DFT (r2SCAN) run on In11Cu2Ni4La5 in Cmmm finished: 300 K resistivity of 8-nm-wide square nanowires from r2SCAN, corrected for spin-orbit interaction where applicable = 84.5 uOhm cm, τ_Drude(300 K) = 13.6 fs, r2SCAN Ziman electron-phonon resistivity at 77 K, SOC-corrected where applicable = 17.83 uOhm cm, Drude plasma frequency calculated with r2SCAN = 2.03 eV, relative increase in electron-phonon resistivity with temperature at room temperature in r²SCAN (spin-orbit correction included, if any) = 0.345 % per K, resistivity anisotropy ρ_max/ρ_min (r2SCAN, with any spin-orbit correction) = 2.05
DFT (r2SCAN) run on InNi2Y2 in P4/mbm finished: 300 K resistivity of 8-nm-wide square nanowires from r2SCAN, corrected for spin-orbit interaction where applicable = 32.4 uOhm cm, electron transport relaxation time τtr at room temperature (Drude model, r2SCAN, incl. any SOC correction) = 10.0 fs, r2SCAN Ziman electron-phonon resistivity at 77 K, SOC-corrected where applicable = 6.30 uOhm cm, plasma frequency (r2SCAN, with any SOC correction) = 3.78 eV, relative increase in electron-phonon resistivity with temperature at room temperature in r²SCAN (spin-orbit correction included, if any) = 0.351 % per K, resistivity anisotropy ρ_max/ρ_min (r2SCAN, with any spin-orbit correction) = 1.58